K2HgO2 in I4/mmm; PBE (remark: doubtful: it includes the strain energy of another functional's geometry); E_f: -1.08 eV atom⁻¹
ordered W0.5Mo0.5Se2 in Pmmn; PBE+D3(BJ); E_f: -0.62 eV atom⁻¹
TaVC2 in P4/mmm; r²SCAN; E_f: -0.62 eV atom⁻¹
IrCo2 in Immm; revPBE (remark: doubtful: it includes the strain energy of another functional's geometry); E_f: 0.11 eV atom⁻¹
Ag6GaSn in P-6m2; optB86b-vdW (remark: doubtful: it includes the strain energy of another functional's geometry); E_f: -0.02 eV atom⁻¹
Si3As4 in P31c; MACE-MPA-0 (machine-learned potential); E_f: 0.09 eV atom⁻¹
TaWS4 in Pmma; PBE+D3(BJ); E_f: -1.05 eV atom⁻¹
ScInN2 in C2/m; vdW-DF2 (remark: doubtful: it includes the strain energy of another functional's geometry); E_f: -0.88 eV atom⁻¹
ordered AlP0.5Sb0.5 in P3m1; PBE+D3(BJ) (remark: doubtful: it includes the strain energy of another functional's geometry); E_f: -0.23 eV atom⁻¹
NbMoS4 in Cm; PBE (remark: doubtful: it includes the strain energy of another functional's geometry); E_f: -0.94 eV atom⁻¹
alpha-cristobalite silica in P41212; PBE+D3(BJ); E_f: -2.63 eV atom⁻¹; vs experiment: formation enthalpy = -909.5 kJ/mol (α-cristobalite, 298 K)
beta-tin nitride in P63/m; PBEsol; E_f: 0.22 eV atom⁻¹
PtNiGeSi in Pmn21; PET-OMat-S (machine-learned potential); E_f: -0.44 eV atom⁻¹
BiNbC2 in R3m, free-standing 2D crystal, 1 layer; PBE (remark: doubtful: it includes the strain energy of another functional's geometry); E_f: 0.70 eV atom⁻¹
CoPtNi in P2/m; PET-OMat-S (machine-learned potential); E_f: -0.07 eV atom⁻¹
Ga6AsP2Sb3 in P31m; r²SCAN (remark: doubtful: it includes the strain energy of another functional's geometry); E_f: -0.28 eV atom⁻¹